First-principles data

VPdAu (I4mm) was studied in r2SCAN meta-GGA, where its Neel temperature equals 431 K and its slowest spin-wave velocity vsw equals 39 km/s.